First-principles data

crystal & symmetry & theory & result \\
\hline
HgBrCl & Cmc2₁ & r²SCAN+D4 & formation energy -0.7 eV per atom \\
BaMg₂Sb₂ & P-3m1 & r²SCAN+rVV10 & calculated electronic band gap 1.2 eV \\